{"formula": "strontium titanium oxide (SrTi3O7)", "sg": "P2_1/m", "xc": "HSE06", "magnetization M [μ_B/atom]": 0.0}
{"formula": "ordered CdSe0.75S0.25", "sg": "P-43m", "xc": "r²SCAN+rVV10", "magnetization M [μ_B/atom]": 0.0}